Computed values

rhombohedral Mn₅Al₈, (011̄2) slab
functional: DFT-r2SCAN
E_surf: 1.59 J/m2

YPt₂B (space group P6₂22), (213̄0) slab
functional: DFT-r2SCAN
E_surf: 1.83 J/m2